First-principles data

formula, space group, case, functional, remark, H − H(CsCl-type) [meV per atom]
L10 CoFe, "P4/mmm, no. 123", under 7.5 GPa, r2SCAN, doubtful: it includes the strain energy of another functional's geometry, 0.630